First-principles data

rhombohedral InCrO3 (space group R-3)
functional: r2SCAN+U
principal EFG component Vzz at the In site: 5.37 ×10²¹ V/m²
indium electric field gradient (EFG) asymmetry parameter: 0.00
abs(CQ) for In: 100 MHz
highest nuclear quadrupole resonance frequency of indium: 16.7 MHz
principal EFG component Vzz at the Cr site: 0.76 ×10²¹ V/m²
chromium electric field gradient (EFG) asymmetry parameter: 0.00

monoclinic Ag7Zn2Al3 (space group P2/m)
functional: r2SCAN
optical reflectivity R at 450 nm: 71 %
optical reflectivity R at 550 nm: 72 %
optical reflectivity R at 633 nm: 75 %
optical reflectivity R at 650 nm: 76 %